DFT results

With phonons alone in r2SCAN, at 300 K, we obtain for orthorhombic lanthanum monogermanide (LaGe) (Cmcm, No. 63) (spin-orbit: if heavy) an intrinsic (phonon-limited) resistivity ρ$_e$-ph at T = 300 K (r²SCAN plus SOC correction, if any) of 73.13 μΩ cm and a conduction-electron mean free path at 300 K calculated with r2SCAN plus any correction for spin-orbit interaction of 3.0 nm. Calculations on hexagonal CGaTiV (P6$_3$mc, No. 186) (spin-orbit: if heavy) with phonons alone in r2SCAN, at 300 K yield an intrinsic (phonon-limited) resistivity ρ$_e$-ph at T = 300 K (r²SCAN plus SOC correction, if any) of 24.99 μΩ cm and a conduction-electron mean free path at 300 K calculated with r2SCAN plus any correction for spin-orbit interaction of 9.6 nm. Calculations on SrCa2Ga4 (Immm) (spin-orbit: if heavy) with phonons alone in r2SCAN, at 300 K yield an intrinsic (phonon-limited) resistivity ρ$_e$-ph at T = 300 K (r²SCAN plus SOC correction, if any) of 46.49 μΩ cm and a conduction-electron mean free path at 300 K calculated with r2SCAN plus any correction for spin-orbit interaction of 4.8 nm. Calculations on cubic InMoTi$_2$ (Fm-3m, No. 225) (spin-orbit: if heavy) with phonons alone in r2SCAN, at 300 K yield an intrinsic (phonon-limited) resistivity ρ$_e$-ph at T = 300 K (r²SCAN plus SOC correction, if any) of 29.65 μΩ cm and a conduction-electron mean free path at 300 K calculated with r2SCAN plus any correction for spin-orbit interaction of 5.1 nm. Calculations on tetragonal GeLa$_4$Te$_3$ (I4/mmm, No. 139) (spin-orbit: if heavy) with the Boltzmann equation for a metal (on r2SCAN's electron-phonon coupling, with PBEsol's spin-orbit correction) yield an intrinsic (phonon-limited) resistivity ρ$_e$-ph at T = 300 K (r²SCAN plus SOC correction, if any) of 29.76 μΩ cm, a ρ$_{ph}$(300 K) along the best-conducting direction (r2SCAN, SOC-corrected where applicable) of 27.61 μΩ cm, a maximum-to-minimum directional resistivity ratio from r2SCAN with any spin-orbit coupling correction of 1.28, a conduction-electron mean free path at 300 K calculated with r2SCAN plus any correction for spin-orbit interaction of 8.1 nm, a r2SCAN Drude scattering time τ of electrons at 300 K, including any SOC correction of 13.0 fs and a 300 K resistivity of 8-nm-wide square nanowires from r2SCAN, corrected for spin-orbit interaction where applicable of 46.4 μΩ cm. Calculations on Ti2Nb5 (C2/m) (spin-orbit: if heavy) with phonons alone in r2SCAN, at 300 K yield an intrinsic (phonon-limited) resistivity ρ$_e$-ph at T = 300 K (r²SCAN plus SOC correction, if any) of 63.69 μΩ cm and a conduction-electron mean free path at 300 K calculated with r2SCAN plus any correction for spin-orbit interaction of 1.2 nm. Calculations on orthorhombic AlGeZr$_2$ (Amm2, No. 38) (spin-orbit: if heavy) with phonons alone in r2SCAN, at 300 K yield an intrinsic (phonon-limited) resistivity ρ$_e$-ph at T = 300 K (r²SCAN plus SOC correction, if any) of 21.89 μΩ cm and a conduction-electron mean free path at 300 K calculated with r2SCAN plus any correction for spin-orbit interaction of 8.2 nm. Calculations on Y3SiSe2 (Immm) (spin-orbit: if heavy) with phonons alone in r2SCAN, at 300 K yield an intrinsic (phonon-limited) resistivity ρ$_e$-ph at T = 300 K (r²SCAN plus SOC correction, if any) of 19.38 μΩ cm and a conduction-electron mean free path at 300 K calculated with r2SCAN plus any correction for spin-orbit interaction of 11.9 nm. Calculations on NaCl-type scandium monocarbide (spin-orbit: if heavy) with phonons alone in r2SCAN, at 300 K yield an intrinsic (phonon-limited) resistivity ρ$_e$-ph at T = 300 K (r²SCAN plus SOC correction, if any) of 11.18 μΩ cm and a conduction-electron mean free path at 300 K calculated with r2SCAN plus any correction for spin-orbit interaction of 5.9 nm. Calculations on hexagonal titanium aluminum carbide 312 (Ti$_3$AlC$_2$) (P6$_3$/mmc, No. 194) (spin-orbit: if heavy) with phonons alone in r2SCAN, at 300 K yield an intrinsic (phonon-limited) resistivity ρ$_e$-ph at T = 300 K (r²SCAN plus SOC correction, if any) of 16.92 μΩ cm and a conduction-electron mean free path at 300 K calculated with r2SCAN plus any correction for spin-orbit interaction of 12.2 nm. Calculations on monoclinic C$_4$Ta$_2$Ti$_3$ (C2/m, No. 12) (spin-orbit: if heavy) with the Boltzmann equation for a metal (on r2SCAN's electron-phonon coupling, with PBEsol's spin-orbit correction) yield an intrinsic (phonon-limited) resistivity ρ$_e$-ph at T = 300 K (r²SCAN plus SOC correction, if any) of 28.27 μΩ cm, a ρ$_{ph}$(300 K) along the best-conducting direction (r2SCAN, SOC-corrected where applicable) of 26.04 μΩ cm, a maximum-to-minimum directional resistivity ratio from r2SCAN with any spin-orbit coupling correction of 1.17, a conduction-electron mean free path at 300 K calculated with r2SCAN plus any correction for spin-orbit interaction of 9.5 nm, a r2SCAN Drude scattering time τ of electrons at 300 K, including any SOC correction of 20.8 fs and a 300 K resistivity of 8-nm-wide square nanowires from r2SCAN, corrected for spin-orbit interaction where applicable of 53.2 μΩ cm. Calculations on HfZr (P-6m2) (spin-orbit: if heavy) with the Boltzmann equation for a metal (on r2SCAN's electron-phonon coupling, with PBEsol's spin-orbit correction) yield an intrinsic (phonon-limited) resistivity ρ$_e$-ph at T = 300 K (r²SCAN plus SOC correction, if any) of 41.02 μΩ cm, a ρ$_{ph}$(300 K) along the best-conducting direction (r2SCAN, SOC-corrected where applicable) of 40.04 μΩ cm, a maximum-to-minimum directional resistivity ratio from r2SCAN with any spin-orbit coupling correction of 1.04, a conduction-electron mean free path at 300 K calculated with r2SCAN plus any correction for spin-orbit interaction of 4.7 nm, a Drude transport lifetime τ$_{tr}$ at T = 300 K of 10.3 fs and a 300 K resistivity of 8-nm-wide square nanowires from r2SCAN, corrected for spin-orbit interaction where applicable of 61.0 μΩ cm. With phonons alone in r2SCAN, at 300 K, we obtain for hexagonal CGeNbV (P6$_3$mc, No. 186) (spin-orbit: if heavy) an intrinsic (phonon-limited) resistivity ρ$_e$-ph at T = 300 K (r²SCAN plus SOC correction, if any) of 30.37 μΩ cm and a conduction-electron mean free path at 300 K calculated with r2SCAN plus any correction for spin-orbit interaction of 5.1 nm.